Within r2SCAN+rVV10, the (101̄2) BiSc₂Se surface in #187 is found to have a specific surface energy of 0.99 J/m2.
Within DFT (r2SCAN), the (101̄2) ZnNi₃Ti₂ surface in #194 (slab: large) is found to have a r²SCAN adsorption energy of O of -2.146 eV.
Within DFT (r2SCAN), the (21-30) surface of Gd3Rh2Tl3 in P-62m is found to have a specific surface energy of 1.00 J/m2.
Within DFT (r2SCAN), Ca4Pd3Cu in Pmm2 is found to have an elastic shear modulus of 22 GPa and a modulus of elasticity of 59 GPa.
Ru₁₁RhO₄₈ in #5 was studied in r2SCAN+rVV10 (remark: the magnetic order is undecided), where its highest magnetic moment on any atom equals 0.28 μB, its magnetisation μ0M equals 0.01 T and its energy by which FM order is favored over the best competing order equals 0.0 meV per magnetic atom.
Within r2SCAN+rVV10, Li2CdSiSe4 in I-42m (remark: with most of the surface rearranged) is found to have an area fraction of {001} facets in the Wulff shape of 6.7 %.
Ta₄ScC₄ in #164 was studied in DFT (r2SCAN), where its theoretical density equals 12.30 g/cm³, its E_compound − E_competing phases equals 0 meV per atom, its cohesion energy equals 8.15 eV per atom and its total density of states (TDOS) at EF equals 0.25 per eV per atom.
The (010) surface of RhGe in Pnma was studied in DFT (r2SCAN), where its specific surface energy equals 1.57 J/m2.